First-principles data

Q: What does rSCAN give for a two-dimensional (2D) nanosheet of GST124 (GeSb2Te4) (uniaxial strain of -1% in the sheet plane, transverse to the shortest primitive vector) (remark: doubtful)?
A: The VBM depth below vacuum is 4.69 eV.

Task: estimate the DFT (PBEsol) result for Hf2Zr4Ni3Pt3Ge6 (P-4m2, no. 115) ([100], [001] shear strain component = +2.25%).
Answer: average nearest-neighbour interatomic distance 2.559 Å, minimum first-shell coordination distance d_min of Pt 2.594 Å and maximum first-shell bond length around platinum 2.662 Å